First-principles data

Crystal & Functional & r(C···H) of the scissile bond in the transition structure [Å] & abs(ν_imag) at the TS, rigid slab [cm-1] & net QTAIM charge on the adsorbate in the transition state [e] & ΔE_ZPE‡ for the forward reaction [eV] \\
\hline
CH3CCH(a) → CH3CC(a) + H(a) on the Ru(10-11) facet & rev-vdW-DF2 & 1.48 & 805 & -0.60 & -0.14 \\